First-principles data

Q: What does HSE06 hybrid DFT give for CaLuThB₃N₆ [P1̄, triclinic] (wavelength: 589)?
A: The 589 nm refractive index calculated with the HSE06 hybrid functional is 2.34 and the HSE06 birefringence at 589 nm is 0.137.